Computed values

With DFT-PBEsol, we obtain for a random distribution of Mo on the Ru sublattice of Ru in P6_3/mmc, #194 (concentration of 12.0 per 100 host sites) a typical distance from Mo to the nearest Mo of 2.72 Å, a typical distance from Mo to the nearest Ru of 2.62 Å and a typical distance from Ru to the nearest Ru of 2.62 Å.

With DFT-PBEsol, we obtain for randomly placed Mo atoms on Hf sites in HfN in Fm-3m (12.0 per 100 lattice sites, or 24% of the Hf sites) a typical distance from Mo to the nearest Mo of 3.12 Å, a typical distance from Mo to the nearest Hf of 2.92 Å, a typical distance from Mo to the nearest N of 2.18 Å, a typical distance from Hf to the nearest Hf of 3.08 Å, a typical distance from Hf to the nearest N of 2.17 Å and a typical distance from N to the nearest N of 3.05 Å.